At the optB88-vdW level, Zr2Pt6B [Fm-3m] shows a softest optical mode frequency at q = 0 (negative if unstable) of 29.60 1/cm. According to rigid-ion Morse (force field), MgAl2SnO6 [P-3m1] (remark: doubtful: it relaxed to a cell whose proportions differ from the given one's by over 8%) has a softest optical mode frequency at q = 0 (negative if unstable) of 103.3 1/cm. At the PBEsol level, Au2TaSe [R-3m] shows a softest optical mode frequency at q = 0 (negative if unstable) of 36.16 1/cm. At the r²SCAN level, K2AuCuSe2 [C2/m] shows a softest optical mode frequency at q = 0 (negative if unstable) of 24.97 1/cm. At the SevenNet-0 (machine-learned potential) level, MgHfSi2O7 [C2] shows a softest optical mode frequency at q = 0 (negative if unstable) of 78.64 1/cm. According to PET-OMat-S (machine-learned potential), Mn2Ag5Ga [Pbam] (remark: not the ground state) has a softest optical mode frequency at q = 0 (negative if unstable) of 36.57 1/cm. At the MACE-MPA-0 (machine-learned potential) level, Sc2SbS [R-3m] shows a softest optical mode frequency at q = 0 (negative if unstable) of 138.3 1/cm. According to r²SCAN, CaZn2Bi2 [P-3m1] has a softest optical mode frequency at q = 0 (negative if unstable) of 31.62 1/cm.